## Sc2Hf5ZrN2 (Amm2)
DFT (PBE) results
energy of mixing from ScZr3N and ScHf3N in the Cmcm structure: -6.704 meV/atom

## ScHfZr2N (Cmc21)
DFT (PBE) results
energy of mixing from ScZr3N and ScHf3N in the Cmcm structure: -6.478 meV/atom